Cs2Pd(N3)4 (P21/c)
functional: r²SCAN
hole band mass in a direction inclined at 16° to [001]: 7.6 m0
m<sub>h</sub>* (∥ b): 7.9 m0
m* of holes at 16° from the normal to (100): 19 m0